Computed values

Calculations on the reaction O-H* + Si2H6 → O-SiH3* + SiH4 on non-crystalline SiO2 with 4.1 surface OH groups per square nanometer (1.45 nm² cell) with r2SCAN+rVV10 (remark: an unconfirmed saddle; one patch of a glass that a learned potential made; the slab has a lower form) yield a Bader charge of the reacting O atom at the transition state of -1.55 e and a Bader charge of the reacting H atom at the transition state of 0.53 e.
Calculations on the reaction [C4H9O3P]H* + Hf(MeCp)2Me(OMe) → [C4H9O3P]Hf(MeCp)2(OMe)* + CH4 (Hf(MeCp)2Me(OMe) = methoxo(methyl)bis(methylcyclopentadienyl)hafnium) at a full inhibitor layer of butylphosphonic acid (bound by BuPO3H2 + OH* → PC4H10O3* + H2O; 3.3 per nm²), less one molecule per cell, on non-crystalline HfO2 with 6.7 surface OH groups per square nanometer (1.19 nm² cell) with r2SCAN+rVV10 (remark: an unconfirmed saddle; one patch of a glass that a learned potential made) yield a Bader charge of the reacting O atom at the transition state of -1.49 e, a Bader charge of the reacting H atom at the transition state of 0.48 e, a Bader charge of the reacting Hf atom at the transition state of 2.29 e and a Bader charge of the reacting C atom at the transition state of -0.50 e.
Calculations on the reaction HfCl3* → HfCl2* + Cl* (further dissociation; following HfCl4 → HfCl3* + Cl*; the grafted Hf is bonded to three O of the surface) on bare α-Al2O3(0001) (1.37 nm² cell) with r2SCAN+rVV10 yield a Bader charge of the reacting O atom at the transition state of -1.72 e, a Bader charge of the reacting Al atom at the transition state of 2.55 e, a Bader charge of the reacting Hf atom at the transition state of 2.56 e and a Bader charge of the reacting Cl atom at the transition state of -0.83 e.